transition-state theory on HSE06-D3(BJ)//r²SCAN+rVV10 predicts that the reaction O-H* + HfCp(NMe2)3 → O-Hf(C5H5)(NMe2)2* + HNMe2 (HfCp(NMe2)3 = (cyclopentadienyl)tris(dimethylamido)hafnium) at a full inhibitor layer of 1,3-dimethylimidazol-2-ylidene (bound by IMe + H* → C5H9N2*; 0.8 per nm²) on amorphous HfO2 surface bearing 6.7 OH groups per nm² (1.19 nm² cell, gas at 10 Pa) (remark: not checked against measurements; from a constrained structure, not a true saddle; one patch of a glass that a learned potential made; the rate leaves out the wait in a deeper state, so may be far too fast; the top may be a constrained point on the way into the layer; with estimated vibrations) has a log10 of the net rate per site in s⁻¹, ignoring competing reactions (150 °C) of 3.7, a log10 of the net rate per site in s⁻¹, ignoring competing reactions (250 °C) of 1.8 and a log10 of the net rate per site in s⁻¹, ignoring competing reactions (350 °C) of 0.4. r2SCAN predicts that an O atom (bonded to 1 Ga and 2 Zn; to 1 In, 1 Ga and 1 Zn without the defect; 3.63 Å from the defect) at interstitial H (charge -1; as a hydroxyl; nearest metals Zn at 2.5 Å, Ga at 2.8 Å, In at 2.9 Å, Zn at 3.0 Å and Ga at 3.1 Å) in melt-quenched amorphous InGaZnO4 (quench rate 270 K/ps) (remark: not checked against measurements; a learned potential made the glass; metals trap two of the electrons, and in HSE06 such forms are almost never as stable as charge +1; includes a lasting rearrangement of the glass; without the cell's charged background, about 0.2 eV higher per unit of positive charge; with the core hole its sign may differ) has an initial-state O 1s binding-energy shift (relative to its element's mean in the defect-free film) of -0.82 eV and an initial-state O 1s binding-energy shift (relative to the same atom without the defect) of -0.88 eV. harmonic transition-state theory on rev-vdW-DF2 gives the reaction Al(CH3CH(CH2)CH3)2Cl* → Al(CH3CH(CH2)CH3)Cl* + CH3CH(CH2)CH3* on Al/Ir-terminated IrAl(110) (remark: this method missed its lab check on barriers) a log10 of the backward rate constant in s⁻¹ (300 °C, per site at unit coverages) of 4.6 and a log10 of the reaction probability per collision from the gas (300 °C) of 0.0. r²SCAN with semicore states predicts that an O atom (bonded to 3 In and 1 Ga at 1.97 to 2.17 Å) in In-Ga-Zn oxide (amorphous, 2:1:1 metal atomic ratio) (defect-free, quenched sample 2) (remark: such values missed their lab check; a learned potential made the glass) has a quadrupole coupling C_Q of ¹⁷O of 2.74 MHz. PBEsol gives 2 Mn atoms clustered on an α-cristobalite SiO2(101) surface having 4.9 single surface hydroxyls (one OH per Si) per nm² (unreacted with the surface) (remark: the same calculation in r2SCAN+rVV10 missed its lab check; the heaped form may be barely stable, or a saddle; its magnetic state differs between methods) an energy of the heaped or upright form less the flat-lying form of 0.20 eV. r²SCAN-D4//ωB97X-D3(BJ) gives the gas-phase dissociative electron attachment e⁻ + Re(O)Me → ReMe⁻ + O (remark: not checked against measurements; includes a large, rough spin-orbit shift) a thermochemical threshold energy at 0 K of 6.38 eV. optB88-vdW//r²SCAN+rVV10 predicts that (2,4-dimethylpentadienyl)(ethylcyclopentadienyl)ruthenium adsorbed on a full inhibitor layer of aniline (bound by aniline → C6H6N* + ½ H2; 1.9 per nm²), less one molecule per cell, on Ru(0001) (clean surface) (1.57 nm² cell) (remark: not checked against measurements) has a molecular adsorption energy (negative if bound) of -1.13 eV. HSE06 predicts that interstitial Al in zinc-blende GaP (F-43m) (in the lowest form on its migration path) (remark: a rival form or path lies close; not checked against measurements) has a relaxation volume (charge +1, Fermi level at the valence band top) of 18.7 Å³ and a relaxation volume (charge +1, Fermi level at the conduction band bottom) of 15.5 Å³. transition-state theory on optB88-vdW//r²SCAN+rVV10 predicts that the reaction Hf(MeCp)2Me(OMe) → Hf(MeCp)2(OMe)* + Me* (Hf(MeCp)2Me(OMe) = methoxo(methyl)bis(methylcyclopentadienyl)hafnium) at a full inhibitor layer of ethanol (bound by EtOH → C2H5O* + ½ H2; 4.7 per nm²) on Cu(111) (clean surface) (1.48 nm² cell, gas at 10 Pa) (remark: not checked against measurements; a product has no bond to the surface, and might desorb; no saddle was found; the inhibitors move aside, over an unknown barrier; the product can fall back, so it assumes a further step that takes 1 s; the products lie above the transition state; with estimated vibrations) has a log10 of the net rate per site in s⁻¹, ignoring competing reactions (150 °C) of -23.6, a log10 of the net rate per site in s⁻¹, ignoring competing reactions (250 °C) of -22.0 and a log10 of the net rate per site in s⁻¹, ignoring competing reactions (350 °C) of -20.9. PBE0-D3(BJ)//ωB97X-D3(BJ) gives the gas-phase ion-pair formation e⁻ + BMe2I → BMe2⁺ + I⁻ + e⁻ (remark: not checked against measurements) a thermochemical threshold energy at 0 K of 6.79 eV. HISS predicts that regular network Ga-O bond near the interface of a-In3GaZn2O8 with an a-Al2O3 overlayer (0.4 Å into the amorphous Al2O3 from interface 1, total charge 0, reaction: Ga-O + H2 → Ga-H + H-O) (remark: one path at one site in one model; not checked against measurements) has a forward barrier of 1.44 eV, a reverse barrier of 0.36 eV and a reaction energy (final less initial state) of 1.08 eV. ωB97M-V//ωB97X-D3(BJ) gives the gas-phase dissociative electron attachment e⁻ + RuCpEt(CO)2 → RuCp(CO)2 + C2H5⁻ (remark: not checked against measurements) a thermochemical threshold energy at 0 K of 2.45 eV.